At the r2SCAN shifted to the HSE06 gap level, Sr$_2$BiCu$_3$O$_6$ [P4/mmm] shows a calculated onset above band gap of 0.28 eV, an onset of direct absorption at 10 per μm of 3.15 eV, a direct absorption at 589 nm of 0.00 per μm and an efficiency of an ideal solar cell 0.5 μm thick by direct absorption of 9.0 %.

At the r2SCAN+rVV10 level, La$_4$RuSe$_2$S [P2/m] shows a states at the Fermi level per eV per atom of its element (La 5d) of 1.03, a states at the Fermi level per eV per atom of its element (La 4f) of 0.11, a states at the Fermi level per eV per atom of its element (Ru 4d) of 0.32, a states at the Fermi level per eV per atom of its element (Se 4p) of 0.074 and a states at the Fermi level per eV per atom of its element (S 3p) of 0.074.